DFT results

compound	symmetry	functional	result
(O2)Bi2F6	No. 64	r²SCAN+rVV10	magnitude of CQ(O) 8.73 MHz; position of the highest-frequency peak in the oxygen NQR spectrum 2.61 MHz
trigonal Cr5S6	-	r2SCAN meta-GGA	bare Drude plasma energy 1.79 eV; minimum unscreened plasma energy over polarizations 1.69 eV; lowest plasmon excitation energy 21.61 eV; solar absorptance of an opaque sample 65 %; luminous transmittance T_lum for a 10 nm thin film 52 %; hyperbolic window width 0.00 eV
Y2Hf4Al3N3	No. 15	r2SCAN meta-GGA	Vzz(Y) 4.09 ×10²¹ V/m²; electric field gradient asymmetry η at the yttrium nucleus 0.36
SrCu(CO3)2	P-1	r2SCAN meta-GGA	24 component of the elastic stiffness tensor in Voigt notation 22.3 GPa; 25 component of the elastic stiffness tensor in Voigt notation 16.7 GPa; 26 component of the elastic stiffness tensor in Voigt notation 14.6 GPa; 34 component of the elastic stiffness tensor in Voigt notation 18.4 GPa; 35 component of the elastic stiffness tensor in Voigt notation 9.6 GPa; 36 component of the elastic stiffness tensor in Voigt notation 6.3 GPa
Y2ScAlO6	No. 14	r²SCAN shifted to the HSE06 gap	refractive index extrapolated to infinite wavelength 1.95; electronic dielectric constant 3.82; refractive index at a wavelength of 589 nm 1.98; long-wavelength birefringence 0.036; Δn at 589 nm 0.038; Abbe coefficient 50
Y2NiGe2	No. 12	r2SCAN meta-GGA	maximum ρλ over the transport axes 29.1 ×10⁻¹⁶ Ω m²; transport spin polarization 22 %
BiAlSbO6	P-31c	r2SCAN meta-GGA	Vzz(O) -10.2 ×10²¹ V/m²; electric field gradient asymmetry η at the oxygen nucleus 0.83; magnitude of CQ(O) 6.32 MHz; position of the highest-frequency peak in the oxygen NQR spectrum 1.72 MHz
Ca3Pd2Ga9	No. 71	r2SCAN meta-GGA	Vzz(Pd) -1.52 ×10²¹ V/m²; electric field gradient asymmetry η at the palladium nucleus 0.18; magnitude of CQ(Pd) 24.3 MHz; position of the highest-frequency peak in the palladium NQR spectrum 7.24 MHz
KMnFe2Br8	P1	r²SCAN+U+rVV10 shifted to the HSE06 gap	calculated E_onset − Eg 0.24 eV; photon energy hν at the 10 per micron onset of direct absorption 2.49 eV; 589 nm absorption coefficient due to k-conserving transitions 0.036 per μm; maximum theoretical PV efficiency for a 0.5-micrometer-thick absorber (direct absorption only) 21.2 %
Ba5Al5Pb	No. 187	r2SCAN meta-GGA	B0 31 GPa
La3LuZr4O14	No. 166	r2SCAN meta-GGA	splitting of the top two valence bands 0.00 eV
ZnWO4	P21/c	r2SCAN meta-GGA	calculated band gap 1.1 eV
OsSi2	No. 12	r2SCAN meta-GGA	onset of interband transitions 0.61 eV; solar absorptance of an opaque sample 60 %; luminous transmittance T_lum for a 10 nm thin film 37 %; hyperbolic window width 0.00 eV; ⟨ε2^inter⟩ (800–2500 nm) 2.4
PbVF7	No. 2	HSE06 hybrid DFT	calculated minimum direct energy gap 3.18 eV; calculated band gap with SOC 3.16 eV; calculated direct band gap with SOC 3.20 eV
Hf2Si	No. 189	r2SCAN meta-GGA	plasma frequency ωp 3.05 eV; Fermi velocity vF (rms) 4.51 ×10⁵ m/s; product of electrical resistivity ρ and carrier mean free path λ 24.0 ×10⁻¹⁶ Ω m²; ħω_p,min 2.00 eV; maximum Drude plasma frequency 4.46 eV; resistivity × MFP along the best axis 10.9 ×10⁻¹⁶ Ω m²
ZrNbNiP	P21/m	r2SCAN meta-GGA	plasma frequency ωp 3.02 eV; Fermi velocity vF (rms) 2.83 ×10⁵ m/s; product of electrical resistivity ρ and carrier mean free path λ 17.0 ×10⁻¹⁶ Ω m²; ħω_p,min 1.99 eV; maximum Drude plasma frequency 4.11 eV; resistivity × MFP along the best axis 9.46 ×10⁻¹⁶ Ω m²
La6P5F	No. 12	r²SCAN+rVV10	shear modulus G 42.6 GPa; Young's modulus of elasticity 107 GPa; Poisson's ratio 0.25; calculated density 5.31 g/cm^3; hydrostatic bulk modulus 72.1 GPa; elastic anisotropy (universal index) 0.69
RbCd2GaO4	No. 121	r2SCAN meta-GGA	nearest-neighbour bond length d(Ga–O) 1.85 Å; nearest-neighbour bond length d(Cd–O) 2.23 Å; nearest-neighbour bond length d(Rb–O) 2.72 Å
TiTeSe4	C2/m	HSE06 hybrid DFT	calculated band gap 0.4 eV
Ti3VAl2	No. 65	r2SCAN meta-GGA	magnetisation μ0M 0.098 T; spin polarization of the density of states at the Fermi level -68 %
Sr6P2NCl3	C2/m	r²SCAN + spin-orbit coupling	r²SCAN energy gap with spin-orbit interaction 1.83 eV
KBaNpS4	No. 107	r²SCAN+rVV10 shifted to the HSE06 gap	refractive index for 589 nm light polarised normal to the c axis 2.87; index of refraction for c-polarized light (589 nm) 2.70
WMo2S6	P3m1	r2SCAN meta-GGA	Eg (r2SCAN, no SOC) 1.09 eV
Rb2BaHg2Se4	No. 12	r²SCAN+rVV10	cell volume per atom 33 Å³ per atom
GdCmZr2O7	No. 74	r2SCAN meta-GGA	Vzz(Gd) -22.4 ×10²¹ V/m²; electric field gradient asymmetry η at the gadolinium nucleus 0.05; magnitude of CQ(Gd) 687 MHz; position of the highest-frequency peak in the gadolinium NQR spectrum 344 MHz
Cu6AgGa	No. 187	r2SCAN meta-GGA	bare Drude plasma energy 7.23 eV; minimum unscreened plasma energy over polarizations 6.79 eV; lowest plasmon excitation energy 10.93 eV; localised surface plasmon Q factor (−ε1/ε2) for 633 nm light 1.9; solar absorptance of an opaque sample 22 %; luminous transmittance T_lum for a 10 nm thin film 35 %
Rb3NaCu2F9	No. 164	r²SCAN shifted to the HSE06 gap	refractive index for 589 nm light polarised normal to the c axis 1.50; index of refraction for c-polarized light (589 nm) 1.56
Bi3AuO6	No. 10	r2SCAN meta-GGA	linear pressure coefficient of Eg 22.7 meV/GPa; calculated volume deformation potential of the band gap aV -1.85 eV; calculated volume deformation potential of the minimum direct band gap -1.85 eV; hydrostatic bulk modulus 81.5 GPa
RbZnP	No. 187	r²SCAN+rVV10	heat of formation -0.5 eV/atom
RaCeAs2	R-3m	r²SCAN+rVV10	conduction-band density-of-states effective mass 20 m0; effective density of states in the conduction band at 300 K 2.2e+21 per cm³; gap to the next-higher conduction band 0.05 eV; hole effective mass 1.1 m0; effective hole mass for density of states calculations 4.4 m0; VB effective density of states at 300 K 2.3e+20 per cm³
Ba3Sc2Bi4	No. 12	r²SCAN+rVV10	per-atom electron population of the occupied Bi(6p) states 4.5; DOS-weighted average of E − EF over occupied Bi 6p states -2.09 eV
NaIn2TiI6	No. 1	r²SCAN+U+rVV10	magnetic moment at the Ti site 0.97 μ_B